First-principles data

PBE0-D3(BJ)//ωB97X-D3(BJ) run on the gas-phase dissociative ionization e⁻ + SbMe2 → SbMe + CH3⁺ + 2 e⁻ (remark: not checked against measurements) finished: minimum energy thermochemically required for the reaction at 0 K = 12.25 eV
CCSD(T)//ωB97X-D3(BJ) run on the gas-phase dissociative electron attachment e⁻ + BFCl → BF + Cl⁻ (remark: not checked against measurements) finished: minimum energy thermochemically required for the reaction at 0 K = -0.82 eV
ωB97M-V//ωB97X-D3(BJ) run on the gas-phase dissociative electron attachment e⁻ + Zr(SMe)4 → Zr(SMe)3 + SMe⁻ (remark: not checked against measurements) finished: minimum energy thermochemically required for the reaction at 0 K = 1.84 eV
PBE0-D3(BJ)//ωB97X-D3(BJ) run on gas-phase dissociative ionization e⁻ + Si(NH2)(NMe2) → Si(NH2)⁺ + NMe2 + 2 e⁻ (remark: not checked against measurements) finished: minimum energy thermochemically required for the reaction at 0 K = 10.55 eV
r2SCAN-D4//ωB97X-D3(BJ) run on gas-phase dissociative ionization e⁻ + GeH2(py) → GeH2 + pyridine⁺ + 2 e⁻, py: pyridine (remark: not checked against measurements) finished: minimum energy thermochemically required for the reaction at 0 K = 10.00 eV
CCSD(T)//ωB97X-D3(BJ) run on gas-phase ion-pair formation e⁻ + AlCpH2 → AlH2⁺ + Cp⁻ + e⁻ (remark: not checked against measurements) finished: minimum energy thermochemically required for the reaction at 0 K = 8.70 eV
B2GP-PLYP-D3(BJ)//ωB97X-D3(BJ) run on the gas-phase dissociative electron attachment e⁻ + NOI → NO⁻ + I (remark: not checked against measurements) finished: minimum energy thermochemically required for the reaction at 0 K = 0.50 eV
B2GP-PLYP-D3(BJ)//ωB97X-D3(BJ) run on the gas-phase dissociative electron attachment e⁻ + SiClBr2I → SiClBrI⁻ + Br (remark: not checked against measurements) finished: minimum energy thermochemically required for the reaction at 0 K = 0.66 eV
B2GP-PLYP-D3(BJ)//ωB97X-D3(BJ) run on gas-phase dissociative ionization e⁻ + ZrCl2(NEtMe) → ZrCl(NEtMe) + Cl⁺ + 2 e⁻ (remark: not checked against measurements; a ground state's spin is unsure) finished: minimum energy thermochemically required for the reaction at 0 K = 18.34 eV
ωB97M-V//ωB97X-D3(BJ) run on dissociation of an isolated SO2 molecule into SO and O⁻ upon capture of a free electron (remark: not checked against measurements) finished: minimum energy thermochemically required for the reaction at 0 K = 4.05 eV
B2GP-PLYP-D3(BJ)//ωB97X-D3(BJ) run on dissociation of an isolated HfFCl3 molecule into HfFCl2 and Cl⁻ upon capture of a free electron (remark: not checked against measurements) finished: minimum energy thermochemically required for the reaction at 0 K = 1.75 eV
r2SCAN-D4//ωB97X-D3(BJ) run on gas-phase dissociative electron attachment e⁻ + SbH2(tBu) → SbH(tBu) + H⁻ (remark: not checked against measurements) finished: minimum energy thermochemically required for the reaction at 0 K = 2.06 eV
ωB97M-V//ωB97X-D3(BJ) run on gas-phase dissociative electron attachment e⁻ + AlMe2(SMe) → AlMe(SMe) + CH3⁻ (remark: not checked against measurements) finished: minimum energy thermochemically required for the reaction at 0 K = 3.55 eV
CCSD(T)//ωB97X-D3(BJ) run on the gas-phase dissociative ionization e⁻ + SnMe(OH) → Sn(OH)⁺ + CH3 + 2 e⁻ (remark: not checked against measurements) finished: minimum energy thermochemically required for the reaction at 0 K = 9.19 eV
CCSD(T)//ωB97X-D3(BJ) run on gas-phase dissociative electron attachment e⁻ + GaMe(SH) → GaMe + SH⁻ (remark: not checked against measurements) finished: minimum energy thermochemically required for the reaction at 0 K = -0.27 eV
B2GP-PLYP-D3(BJ)//ωB97X-D3(BJ) run on dissociation of an isolated AlCl(NH3) molecule into Al(NH3) and Cl⁻ upon capture of a free electron (remark: not checked against measurements; a structure keeps a stray imaginary mode) finished: minimum energy thermochemically required for the reaction at 0 K = 1.60 eV
CCSD(T)//ωB97X-D3(BJ) run on dissociative electron attachment to gas-phase CH2ClCH2Cl giving CH2ClCHCl⁻ (a weakly bound complex of fragments) + H, parent molecule: 1,2-dichloroethane (remark: not checked against measurements) finished: minimum energy thermochemically required for the reaction at 0 K = 0.98 eV
ωB97M-V//ωB97X-D3(BJ) run on gas-phase dissociative ionization e⁻ + ZnEt2(py) → ZnEt(py) + C2H5⁺ + 2 e⁻, py: pyridine (remark: not checked against measurements) finished: minimum energy thermochemically required for the reaction at 0 K = 10.75 eV
ωB97M-V//ωB97X-D3(BJ) run on dissociative electron attachment to gas-phase Si2H5Cl forming SiH3⁻ and SiH2Cl, parent molecule: chlorodisilane (remark: not checked against measurements) finished: minimum energy thermochemically required for the reaction at 0 K = 1.83 eV
ωB97M-V//ωB97X-D3(BJ) run on gas-phase electron–ScH3 collision process yielding the ScH2⁺ fragment ion, a neutral H atom and 2 free electrons (remark: not checked against measurements; a ground state's spin is unsure) finished: minimum energy thermochemically required for the reaction at 0 K = 9.68 eV
CCSD(T)//ωB97X-D3(BJ) run on gas-phase dissociative electron attachment e⁻ + ReMe4 → ReMe3⁻ + CH3 (remark: not checked against measurements) finished: minimum energy thermochemically required for the reaction at 0 K = 1.93 eV
PBE0-D3(BJ)//ωB97X-D3(BJ) run on gas-phase electron–BClI collision process yielding the BCl⁺ fragment ion, a neutral I atom and 2 free electrons (remark: not checked against measurements) finished: minimum energy thermochemically required for the reaction at 0 K = 11.94 eV
r2SCAN-D4//ωB97X-D3(BJ) run on the gas-phase dissociative electron attachment e⁻ + Zr(OMe)3 → Zr(OMe)2⁻ + OCH3 (remark: not checked against measurements) finished: minimum energy thermochemically required for the reaction at 0 K = 4.49 eV
CCSD(T)//ωB97X-D3(BJ) run on gas-phase electron-impact dissociative ionization e + B(OH)3 → B(OH)2⁺ + OH + 2e (remark: not checked against measurements) finished: minimum energy thermochemically required for the reaction at 0 K = 13.11 eV
PBE0-D3(BJ)//ωB97X-D3(BJ) run on the gas-phase dissociative ionization e⁻ + AsH(SiH3) → AsH + SiH3⁺ + 2 e⁻ (remark: not checked against measurements) finished: minimum energy thermochemically required for the reaction at 0 K = 10.82 eV
B2GP-PLYP-D3(BJ)//ωB97X-D3(BJ) run on the gas-phase dissociative electron attachment e⁻ + ZrCl3(SMe) → ZrCl2(SMe) + Cl⁻ (remark: not checked against measurements) finished: minimum energy thermochemically required for the reaction at 0 K = 1.56 eV
r2SCAN-D4//ωB97X-D3(BJ) run on gas-phase dissociative ionization e⁻ + AuMe3(PMe3) → AuMe2(PMe3)⁺ + CH3 + 2 e⁻ (remark: not checked against measurements) finished: minimum energy thermochemically required for the reaction at 0 K = 8.09 eV
PBE0-D3(BJ)//ωB97X-D3(BJ) run on dissociation of an isolated SnF2Br molecule into SnFBr and F⁻ upon capture of a free electron (remark: not checked against measurements) finished: minimum energy thermochemically required for the reaction at 0 K = -0.43 eV
CCSD(T)//ωB97X-D3(BJ) run on gas-phase dissociative electron attachment e⁻ + SeEt2 → SeEt + C2H5⁻ (remark: not checked against measurements) finished: minimum energy thermochemically required for the reaction at 0 K = 2.84 eV
B2GP-PLYP-D3(BJ)//ωB97X-D3(BJ) run on dissociative attachment of an electron to an isolated Zn(OAc) molecule yielding OAc⁻ and atomic Zn (remark: not checked against measurements) finished: minimum energy thermochemically required for the reaction at 0 K = -1.11 eV
r2SCAN-D4//ωB97X-D3(BJ) run on gas-phase dissociative electron attachment e⁻ + GaMe2(NSi2H6) → GaMe2⁻ + NSi2H6 (remark: not checked against measurements) finished: minimum energy thermochemically required for the reaction at 0 K = 3.17 eV
CCSD(T)//ωB97X-D3(BJ) run on gas-phase dissociative electron attachment e⁻ + SiMe3(SH) → SiMe3 + SH⁻ (remark: not checked against measurements) finished: minimum energy thermochemically required for the reaction at 0 K = 1.79 eV